Calculated properties

## TiTa$_2$NbC$_4$ (P2/m)
DFT-r2SCAN results
bare intraband plasma frequency ħω_p: 6.68 eV
minimum unscreened plasma energy over polarizations: 6.44 eV
lowest plasmon frequency: 23.13 eV
−ε′/ε″ (633 nm): 0.22
solar absorptivity of the opaque material: 41 %
visible light transmittance of a 10 nm film: 47 %

## Cs$_4$Rb$_3$KH$_8$ (R-3m)
r2SCAN+rVV10 results
average volume of cesium atoms by Bader partitioning: 41.4 Å³
average volume of rubidium atoms by Bader partitioning: 31.8 Å³
average volume of potassium atoms by Bader partitioning: 25.4 Å³
average volume of hydrogen atoms by Bader partitioning: 20.4 Å³

## Mg$_6$AgIn (P-6m2)
DFT-r2SCAN results
width of the photon-energy range with hyperbolic dispersion: 0.00 eV
average interband contribution to Im(ε) in the 800–2500 nm range: 75

## Au$_3$Ge$_2$Sb$_2$ (P-1)
DFT-r2SCAN results
DOS at E$_F$: 0.39 per eV per atom

## CrRhAl$_5$ (P4/mmm)
DFT-r2SCAN results
E$_f$: -0.43 eV atom⁻¹

## Ca$_2$Co (I4/mmm)
DFT-r2SCAN results
average volume of calcium atoms by Bader partitioning: 20.0 Å³
average volume of cobalt atoms by Bader partitioning: 44.1 Å³

## BaPuF$_5$ (P4/mmm)
DFT-r2SCAN results
theoretical bandgap energy: 0.70 eV

## BaPbGeO$_4$ (P2$_1$2$_1$2$_1$)
r2SCAN shifted to the HSE06 gap + SOC results
long-wavelength refractive index: 1.96
electronic part of the relative permittivity (ε$_{el}$): 3.85
589 nm refractive index: 2.02
birefringence Δn at long wavelengths: 0.015
optical birefringence at 589 nm: 0.019
Abbe coefficient: 24

## Li$_3$SrMnN$_3$ (R-3)
DFT-r2SCAN results
electron effective mass m*: 3.00 m_0

## LaMgIrGe$_2$ (I-4m2)
DFT-r2SCAN results
theoretical bandgap energy: 0.00 eV

## Ge$_4$SeS$_3$ (Pm)
r2SCAN+rVV10 results
average Ge Bader charge: 0.76 e
average Se Bader charge: -0.61 e
average S Bader charge: -0.81 e

## Sc$_5$Pd$_2$Pt$_5$ (C2/m)
DFT-r2SCAN results
bare intraband plasma frequency ħω_p: 3.82 eV
minimum unscreened plasma energy over polarizations: 3.38 eV
lowest plasmon frequency: 11.53 eV
−ε′/ε″ (633 nm): 0.44
solar absorptivity of the opaque material: 39 %
visible light transmittance of a 10 nm film: 38 %